formula	symmetry	system	method	anharmonic fundamental wavenumber (along this mode alone) [cm-1]	anharmonic first-overtone wavenumber [cm-1]	anharmonic fundamental wavenumber (with D in place of H) [cm-1]	anharmonic H/D wavenumber ratio	anharmonic change of the wavenumber (from the harmonic one) [%]
zinc-blende GaAs	F-43m	H–B complex (H$_{i}$–B$_{Ga}$), charge -1, C3v symmetry, local vibrational mode: the highest of 4, mainly a stretch of B-H	r2SCAN	2339	4563	1740	1.344	-4.7